Computed values

Within r²SCAN+rVV10, the band of the antisymmetric Hf-N stretch of N bonded to two C and Hf (mixed with the rock of CH3 bonded to N; one mode per cell) at the reacting site after the step O-H* + Hf(NMe2)4 → O-Hf(NMe2)3* + HNMe2 on (OH + H)/Ge(100)-(2×1) with one pair on every dimer and all pairs oriented alike along the row (1.3 nm² supercell) (remark: the product may have lower forms) is found to have a harmonic normal-mode frequency of 544 1/cm and a harmonic frequency with H replaced by D of 483 1/cm. A Ga atom (bonded to 4 O; 3.73 Å from the defect) at an O vacancy holding one H (charge -1; as H on metal; the missing O was bonded to 2 In and 1 Ga; nearest metals In at 1.9 Å, In at 2.5 Å, Ga at 3.1 Å, Ga at 3.7 Å and Ga at 3.8 Å) in InGaZnO$_{4}$ with an amorphous structure was studied in r2SCAN (remark: not checked against measurements; a learned potential made the glass; it may ionize in a larger cell; metals trap two of the electrons, and in HSE06 such forms are almost never as stable as charge +1; without the cell's charged background, about 0.2 eV higher per unit of positive charge; with the core hole its sign may differ), where its initial-state Ga 1s core-level binding energy shift relative to the Ga average in the defect-free film equals -0.40 eV and its initial-state Ga 1s core-level binding energy shift relative to the same atom in the defect-free structure equals 0.05 eV.